DFT results

At the RPBE on rescaled PBEsol geometries level, aluminum as a solute on the (111) face of cubic cobalt (space group Fm-3m) (unreconstructed vicinal (332) surface, close-packed B-type steps (triangular microfacet), terrace width 11.3 Å, Al adatom in an fcc hollow site on the terrace, one per 7.3 Å of step length) shows an Al site moment, m(Al) of 0.0 μ_B.